DFT results

Q: What does transition-state theory on rev-vdW-DF2//r2SCAN+rVV10 give for the etch step CHF3(g) → CF2 (near the surface, with no covalent bond to it) + F (on 1 C) + H (on 1 C) (CHF3 breaking its C-F bond) on bare diamond(100) surface in its (2×1) symmetric-dimer reconstruction (1.01 nm² surface cell) (remark: not checked against measurements; its electronic state is in doubt; other bonds change too; r2SCAN+rVV10's magnetism here may be an artefact)?
A: The common logarithm of the rate in s⁻¹ per empty site for crossing the barrier from the gas at 1 Torr and 25 °C is -21.5, the common logarithm of the rate in s⁻¹ per empty site for crossing the barrier from the gas at 1 Torr and 250 °C is -11.5, the common logarithm of the rate in s⁻¹ per empty site for crossing the barrier from the gas at 1 Torr and 600 °C is -5.9, the log10 of the rate constant in s⁻¹ for reaction from the adsorbed state at 25 °C is -14.0 and the log10 of the rate constant in s⁻¹ for reaction from the adsorbed state at 250 °C is -3.0.